Simulation summary

| compound | space group | system | method | remark | result |
|---|---|---|---|---|---|
| TbAg2In | Fm-3m | (111) surface, ending in Ag over In | r2SCAN | - | work function 3.89 eV |
| Ca3Ga2N4 | C2/c | N-on-Ga antisite defect (N_Ga) | r2SCAN with HSE06 band edges | - | unpaired electrons (charge +2) 0.00; unpaired electrons (charge 0) 0.00; unpaired electrons (charge -2) 0.00; unpaired electrons (charge -3) 1; unpaired electrons (charge -4) 0.00 |
| CaGa2Al2 | I4/mmm | (001) surface, ending in half a plane of Ca over Ga | r2SCAN | - | work function 3.32 eV |
| Cl7TeTl3 | Cm | - | r2SCAN+rVV10 | - | nearest neighbours (Te–Cl) 2.53 Å; nearest neighbours (Tl–Cl) 2.83 Å |
| F5MoSn | C2/c | (010) facet, Sn termination above 2 F, F, 2 F and 2 Mo, from the bulk band edges | r2SCAN+U | - | electron affinity 1.59 eV |
| ordered Cd0.5Zn0.5GeP2 | I-4 | (100) facet, 2 P termination above CdZnGe2, from the bulk band edges | HSE06 | - | ionization energy 5.56 eV |
| ordered Ga0.5Al0.5P | P-4m2 | neutral Al-site vacancy (V_Al), Al-rich regime | r2SCAN | - | unrelaxed formation energy 5.37 eV; change of net moment 3 μB |
| RbSbS2 | P-1 | Sb vacancy, site 2i at 0.31 0.42 0.85 | r2SCAN+rVV10 with HSE06 band edges | further charges may be stable | transition level above valence band (+3/+1) 0.12 eV; transition level below conduction band (+3/+1) 2.58 eV; transition level above valence band (+1/-1) 1.14 eV; transition level below conduction band (+1/-1) 1.56 eV; transition level above valence band (-1/-3) 1.66 eV; transition level below conduction band (-1/-3) 1.04 eV |
| In2MgN2 | R-3m | (10-14) facet, In termination above N, from the bulk band edges | r2SCAN | - | electron affinity 3.47 eV |
| Al9La2Rh3 | Cmcm | (110) facet, Al termination above LaRh2Al5 | r2SCAN | - | tensile surface stress averaged over directions 2.2 N/m |
| O2Zr | P4_2/nmc | Zn interstitial defect (Zn_i), under the most favorable growth conditions for the defect | r2SCAN with HSE06 band edges | further charges may be stable | formation energy with Fermi level in mid gap 2.01 eV |
| La2NiGa10 | I4/mmm | (001) surface, ending in La over Ga | r2SCAN | - | work function 2.55 eV |